Calculated properties

1. BaSrHfSnO6 [Pmmm]: r²SCAN calculated band gap 4.26 eV
2. vacancy-ordered double perovskite cesium hexachlorostannate(IV), -1.5% biaxial strain in the (001) plane: HSE06@PBE calculated band gap 3.94 eV [lab value: unstrained Cs2SnCl6 (vacancy-ordered double perovskite, Fm-3m): band gap = 3.9 eV]